DFT results

We ran CCSD(T)//ωB97X-D3(BJ) on gaseous AlMe2(NH2) (name: amidodimethylaluminium) (remark: not checked against measurements; more diffuse functions might bind the anion more; the ion is at best metastable) and found that its electron affinity (adiabatic) is -0.26 eV and its anion vertical detachment energy is 0.29 eV. We ran r²SCAN-D4//ωB97X-D3(BJ) on gaseous Fe(C4H6) (name: (butadiene)iron) (remark: not checked against measurements; a ground state's spin is unsure) and found that its electron affinity (adiabatic) is 0.53 eV and its anion vertical detachment energy is 0.65 eV. We ran B2GP-PLYP-D3(BJ)//ωB97X-D3(BJ) on gaseous BCl2(NMe2) (name: dichloro(dimethylamino)borane) (remark: not checked against measurements; the ion is at best metastable; a dipole-bound anion wouldn't show in this basis) and found that its electron affinity (adiabatic) is -0.67 eV. We ran ωB97M-V//ωB97X-D3(BJ) on gaseous InMe2(SMe2) (name: (dimethyl sulfide)dimethylindium) (remark: not checked against measurements) and found that its adiabatic electron affinity (anion is a weakly bound complex of fragments) is 1.04 eV. We ran r²SCAN-D4//ωB97X-D3(BJ) on gaseous SOF (name: fluorooxosulfur) (remark: this method's mean absolute error is over its lab check's limit) and found that its electron affinity (adiabatic) is 1.16 eV. When gaseous CoS (name: cobalt monosulfide) is calculated with r²SCAN-D4//ωB97X-D3(BJ) (remark: not checked against measurements; a ground state's spin is unsure), the electron affinity (adiabatic) is 1.65 eV and the anion vertical detachment energy is 1.74 eV. We ran r²SCAN-D4//ωB97X-D3(BJ) on gaseous SiH3(NSi2H6) (name: trisilylamine (TSA)) (remark: not checked against measurements; the ion is at best metastable) and found that its electron affinity (adiabatic) is -0.47 eV and its anion vertical detachment energy is 1.21 eV. We ran ωB97M-V//ωB97X-D3(BJ) on gaseous C10H14 (SMILES C=C1C(C)=C(C)C(C)=C1C) (remark: not checked against measurements) and found that its electron affinity (adiabatic) is 0.18 eV. When gaseous Mg(SMe) (name: (methanethiolato)magnesium) is calculated with ωB97M-V//ωB97X-D3(BJ) (remark: not checked against measurements), the electron affinity (adiabatic) is 1.43 eV. When gaseous NtBu (name: tert-butylnitrene) is calculated with r²SCAN-D4//ωB97X-D3(BJ) (remark: this method's mean absolute error is over its lab check's limit), the electron affinity (adiabatic) is 0.29 eV. When gaseous MoO2Cl(NH2) (name: amidochlorodioxomolybdenum) is calculated with r²SCAN-D4//ωB97X-D3(BJ) (remark: not checked against measurements; a structure keeps a stray imaginary mode), the electron affinity (adiabatic) is 1.65 eV and the anion vertical detachment energy is 2.46 eV. We ran PBE0-D3(BJ)//ωB97X-D3(BJ) on gaseous MoCl2(NCMe)2 (name: bis(acetonitrile)dichloromolybdenum) (remark: not checked against measurements; a ground state's spin is unsure; the ion is at best metastable) and found that its electron affinity (adiabatic) is 0.48 eV and its anion vertical detachment energy is 0.54 eV. When gaseous ZnH(tBu) (name: (tert-butyl)hydridozinc) is calculated with CCSD(T)//ωB97X-D3(BJ) (remark: not checked against measurements; the ion is at best metastable), the electron affinity (adiabatic) is -0.30 eV and the anion vertical detachment energy is 0.35 eV. When gaseous C2F5Br (name: bromopentafluoroethane) is calculated with PBE0-D3(BJ)//ωB97X-D3(BJ) (remark: not checked against measurements), the electron affinity (adiabatic) is 1.09 eV and the anion vertical detachment energy is 3.12 eV. We ran PBE0-D3(BJ)//ωB97X-D3(BJ) on gaseous TaO(OH)3 (name: trihydroxooxotantalum) (remark: not checked against measurements; the ion is at best metastable) and found that its electron affinity (adiabatic) is -0.25 eV and its anion vertical detachment energy is 1.26 eV. When gaseous BCl2(NSi2H6) (name: dichloro(disilylamino)borane) is calculated with B2GP-PLYP-D3(BJ)//ωB97X-D3(BJ) (remark: not checked against measurements; the ion is at best metastable), the electron affinity (adiabatic) is -0.04 eV and the anion vertical detachment energy is 1.73 eV.